DFT results

scalar-relativistic r2SCAN predicts that an isolated pair of neutral Sc and Fe atoms (lowest electronic state found) has a highest occupied orbital energy (0.2 Å apart) of -4.37 eV, a highest occupied orbital energy (0.25 Å apart) of -3.33 eV, a highest occupied orbital energy (0.3 Å apart) of -4.30 eV, a highest occupied orbital energy (0.35 Å apart) of -3.97 eV, a highest occupied orbital energy (0.4 Å apart) of -4.09 eV and a highest occupied orbital energy (0.45 Å apart) of -4.20 eV.

HSE06-D3(BJ)//r2SCAN+rVV10 predicts that the etch step (*N)3Si(NH2) + HF(g) + HF(g) → (*N)2SiF(NH2) + *NH + HF(g) (HF breaking the Si-N back bond, with a second HF as the proton's relay) on β-Si3N4(10-10) with 4.5 NH2 and 4.5 NH per nm² (1.32 nm² cell) (remark: the saddle covers only a later part of the step) has a theoretical gap of the thin slab with its surface states (at the transition state) of 4.78 eV.

rev-vdW-DF2 gives CH on CO/Ru(0001) at a precoverage of 3.9 CO/nm² (lateral cell area: 1.02 nm²) (remark: this method missed its lab check on clean surfaces) a formation energy (against CH4(g) and H2(g)) of 0.54 eV and a change in adsorption energy from the clean surface (positive if weaker) of 0.11 eV.

LAK on r2SCAN geometries gives an O atom (bonded to 1 In, 1 Ga and 1 Zn; 2.50 Å from the defect) at an O vacancy (charge 0; the missing O was bonded to 1 In and 2 Ga; nearest metals In at 1.6 Å, Ga at 1.6 Å, Ga at 2.5 Å, Ga at 3.3 Å and Ga at 3.6 Å) in amorphous InGaZnO4 of low density (4.75 g/cm³) (remark: such values missed their lab check; a learned potential made the glass; includes a lasting rearrangement of the glass) a quadrupole coupling C_Q of ¹⁷O of 5.17 MHz.

DFT-LDA predicts that a (100) superlattice of rutile TiO2 and SiO2 (7 and 1 cation planes in turn, stress-free, space group P2/m, the ideal rutile cell's axes, single domain at 0 K and fixed strain) (remark: the same calculation in r2SCAN+rVV10 missed its lab check; undoped rutile TiO2 comes out much too soft) has a mean static permittivity of 111, a static permittivity normal to the layers of 68.6, a static permittivity along a of 68.7, a static permittivity along b of 79.2 and a static permittivity along c of 186.

LAK + defect scattering theory predicts that a substitutional silicon atom in W (Im-3m) (remark: spin-orbit coupling would change it) has a residual resistivity in the dilute limit of 11.0 μΩ cm per at.%.

r2SCAN+rVV10 predicts that a single Cu adatom on Mo(110) with In in a quarter of its top layer (remark: the added element's arrangement is assumed) has a distance to the nearest Mo atom (at its lowest site) of 2.54 Å, a height above the clean surface's outermost atom (at its lowest site) of 1.17 Å, a Bader charge (at its lowest site) of -0.28 e and a magnitude of its Hirshfeld spin moment (at its lowest site) of 0.00 μB.

r2SCAN+rVV10 predicts that MoO2Cl2 adsorbed on Si(110), with one H on each top Si atom (coverage 0.80 per nm², intact) (remark: at best metastable, as a reacted form is lower in r2SCAN+rVV10) has a net Bader charge on the adsorbate of -0.03 e and a vacuum level shift on adsorption of 0.19 eV.